DFT results

Au6Cu3Ga2 (P-1) was studied in LDA, where its DOS near E_F (about ±0.4 eV) equals 0.276 states/eV per atom.
Neutral Y on the vanadium site in YV2Pd9 (P4/mmm) (24-atom cell) was studied in r2SCAN, where its DOS near E_F (about ±0.4 eV) equals 0.581 states/eV per atom and its largest on-site spin moment equals 1.491 μ_B.